Calculated properties

At the DFT-HSE06 level, CaS₂O₇ in P2₁ shows a calculated Eg of 7.71 eV. According to DFT-HSE06, Ba₃P₁₄ in P1̄ has a calculated Eg of 2.09 eV. According to DFT-HSE06, Mg(NH₂)Br in C222₁ has a calculated Eg of 5.32 eV. At the DFT-HSE06 level, La₂AgInSe₃S₂ in Cmc2₁ shows a calculated Eg of 0.99 eV. According to DFT-HSE06, Li₂BaTiO₄ in I4̄2m has a calculated Eg of 6.08 eV. According to DFT-PBE, Ba₃MgBi₂ in P4/mmm has a calculated Eg of 0.00 eV. At the r²SCAN+U level, Sn₂SiO₄ in C2/c shows a calculated Eg of 2.69 eV. According to DFT-PBE, GdHfN₂ in R3̄m has a calculated Eg of 0.00 eV.